First-principles data

crystal & space group & system & functional & result \\
\hline
NbTiGe$_{4}$ & F222, No. 22 & - & PBEsol & a 4.987 Å; unit-cell parameter b 8.574 Å; c-axis length 8.808 Å; crystallographic density D$_{x}$ 7.607 g/cc; mean nearest-neighbour (NN) spacing 2.622 Å; smallest interatomic separation 2.615 Å \\
monoclinic BiVO4 & C2/c & Pb substituting for Bi, 1 in 4 & r2SCAN & a 7.253 Å; unit-cell parameter b 11.62 Å; c-axis length 5.130 Å; doped-site bond distance d$_{avg}$, averaged over the 8 nearest neighbours 2.477 Å; change in cell volume per atom -0.011 % \\
Sn4GeSeTe4 & Cm & Sb substituting for Sn (site 4 of 4), 1 in 12 & PBEsol & a 7.489 Å; unit-cell parameter b 4.277 Å; c-axis length 18.23 Å; doped-site bond distance d$_{avg}$, averaged over the 6 nearest neighbours 3.105 Å; change in cell volume per atom -0.410 % \\
InScO$_{3}$ & C2/m, No. 12 & - & PBE & a 11.96 Å; unit-cell parameter b 3.242 Å; c-axis length 6.930 Å; crystallographic density D$_{x}$ 5.348 g/cc; mean nearest-neighbour (NN) spacing 2.066 Å; β angle of the conventional unit cell 106.3 ° \\
Pt$_{3}$SSe$_{5}$ & P3m1, No. 156 & antimony-for-selenium substitution ($\mathrm{Sb_{Se}}$) (site 3 of 5), dopant: Sb, 20% & rev-vdW-DF2 & a 3.797 Å; doped-site bond distance d$_{avg}$, averaged over the 3 nearest neighbours 2.629 Å; change in cell volume per atom 1.540 % \\
Zn$_{2}$HfGe & P4/mmm, No. 123 & - & PBEsol & a 3.907 Å; c-axis length 4.140 Å \\
GaScYN$_{3}$ & P3m1, No. 156 & lead-for-gallium substitution ($\mathrm{Pb_{Ga}}$), 1 of 4 replaced & PBEsol & a 3.252 Å; c-axis length 7.851 Å; doped-site bond distance d$_{avg}$, averaged over the 6 nearest neighbours 2.296 Å; change in cell volume per atom 3.329 % \\
AlIn$_{2}$AsSb$_{2}$ & P3m1, No. 156 & tin-for-antimony substitution ($\mathrm{Sn_{Sb}}$) (next to 1 Al and 3 In), 1 of 8 replaced & r2SCAN & a 4.402 Å; c-axis length 11.03 Å; doped-site bond distance d$_{avg}$, averaged over the 4 nearest neighbours 2.725 Å; change in cell volume per atom -0.281 % \\
α-gallium sesquioxide & R$\bar{3}$c, No. 167 & germanium-for-gallium substitution ($\mathrm{Ge_{Ga}}$), dopant: Ge, 25% & PBE & a 5.140 Å; c-axis length 13.87 Å; doped-site bond distance d$_{avg}$, averaged over the 6 nearest neighbours 2.109 Å; change in cell volume per atom 4.684 % \\
carborundum & P6$_{3}$mc, No. 186 & boron-for-carbon substitution ($\mathrm{B_{C}}$) (site 1 of 2), 25% B doping, +4.5% biaxial strain in the (0001) plane & PBE & a 3.233 Å; c-axis length 10.44 Å; doped-site bond distance d$_{avg}$, averaged over the 4 nearest neighbours 2.047 Å; change in cell volume per atom 3.829 % \\
Si2CGe & R3m & As substituting for C (site 2 of 2), 1 in 8 & PBEsol & a 3.527 Å; doped-site bond distance d$_{avg}$, averaged over the 4 nearest neighbours 2.417 Å; change in cell volume per atom 6.202 % \\
Al$_{6}$TaTi & P4/mmm, No. 123 & tin-for-aluminum substitution ($\mathrm{Sn_{Al}}$) (next to 8 Al and 4 Ta), 1 of 24 replaced & PBE & a 3.870 Å; c-axis length 8.648 Å; doped-site bond distance d$_{avg}$, averaged over the 12 nearest neighbours 2.904 Å; change in cell volume per atom 1.550 % \\
α-TiNI & Pmmn & Cl substituting for I, 1 in 8 & PBE+D3(BJ) & a 3.470 Å; unit-cell parameter b 3.939 Å; c-axis length 8.841 Å; doped-site bond distance d$_{avg}$, averaged over the 2 nearest neighbours 2.488 Å; change in cell volume per atom -1.378 % \\
Mg$_{5}$Se$_{2}$Te$_{3}$ & C2/m, No. 12 & - & r2SCAN & a 12.84 Å; unit-cell parameter b 5.778 Å; c-axis length 9.099 Å \\
HfSSe & Cm & N substituting for S (site 1 of 3), 11.1% N & PBE+D3(BJ) & a 13.37 Å; unit-cell parameter b 3.627 Å; c-axis length 8.725 Å; doped-site bond distance d$_{avg}$, averaged over the 3 nearest neighbours 2.044 Å; change in cell volume per atom -1.719 % \\
GaSc$_{4}$YN$_{6}$ & P2/m, No. 10 & carbon-for-nitrogen substitution ($\mathrm{C_{N}}$) (site 2 of 4), 1 of 12 replaced & PBEsol & a 5.536 Å; unit-cell parameter b 3.190 Å; c-axis length 7.892 Å; doped-site bond distance d$_{avg}$, averaged over the 6 nearest neighbours 2.264 Å; change in cell volume per atom 1.283 % \\
GaBN$_{2}$ & P3m1, No. 156 & - & r2SCAN & a 2.887 Å; c-axis length 4.786 Å \\
calcium gallium sulfide & Cccm, No. 66 & - & PBEsol & a 6.006 Å; unit-cell parameter b 9.992 Å; c-axis length 10.05 Å \\
Cu2PtWO6 & R-3 & - & PBEsol & a 5.168 Å; c-axis length 13.65 Å \\
In$_{3}$Sb$_{3}$SeTe$_{8}$ & Cm, No. 8 & - & PBE+D3(BJ) & a 21.82 Å; unit-cell parameter b 4.261 Å; c-axis length 11.02 Å; crystallographic density D$_{x}$ 6.610 g/cc; mean nearest-neighbour (NN) spacing 2.930 Å; β angle of the conventional unit cell 117.5 ° \\
SnPbPCl & R3m, No. 160 & - & PBEsol & a 4.128 Å; c-axis length 21.25 Å \\
MnMg$_{3}$O$_{4}$ & C2/m, No. 12 & - & PBEsol & a 10.03 Å; unit-cell parameter b 2.999 Å; c-axis length 5.233 Å \\
VMoS2Se2 & P-6m2 & - & PBE+D3(BJ) & a 3.208 Å; c-axis length 12.24 Å \\
MoWO$_{6}$ & P4cc, No. 103 & niobium-for-molybdenum substitution ($\mathrm{Nb_{Mo}}$), 1 of 4 replaced & PBEsol & a 5.327 Å; c-axis length 7.939 Å; doped-site bond distance d$_{avg}$, averaged over the 5 nearest neighbours 1.918 Å \\